First-principles data

[r²SCAN] Cu4GeO4 (Immm): V/N = 11 Å3/atom
[r²SCAN] TcOsSb4 (P2/m): enthalpy of formation = -0.1 eV atom⁻¹
[r²SCAN+rVV10] orthorhombic NbOBr₂F (Imm2), (110)-oriented surface: specific surface energy = 0.2 J m⁻²
[r²SCAN] monoclinic Ni₂Y₅ (C2/c): enthalpy of formation = -0.2 eV atom⁻¹
[r²SCAN+U] monoclinic MnSiO₃ (C2/c): density = 3.75 g cm⁻³, energy relative to competing phases = 5 meV/atom; vs measured: MnSiO3 (rhodonite, triclinic, P-1): density = 3.72 g/cm³
[r²SCAN+U] La2MgNiO5 (P21/m): density = 6.06 g cm⁻³
[r²SCAN+rVV10] rhombohedral TiPdS₂ (R3m): V/N = 17 Å3/atom
[r²SCAN] Cu3MoO3 (P4mm): density = 6.16 g cm⁻³, energy relative to competing phases = 49 meV/atom, cohesive energy = 4.83 eV atom⁻¹, Fermi-level density of states = 0.21 per eV per atom
[r²SCAN] orthorhombic In₂Cu (Pnma), spin polarisation off: V/N = 20 Å3/atom
[r²SCAN+rVV10] triclinic La₂Te₂O₁₂S₂ (P1̄): enthalpy of formation = -2.1 eV atom⁻¹
[r²SCAN+rVV10] tetragonal Y₂CaS₄ (I4̄m2): shear modulus G = 41 GPa, elastic modulus = 102 GPa
[GGA-PBEsol] orthorhombic Ti₃BO (Cmcm): net magnetization = 0.0 Bohr magnetons per atom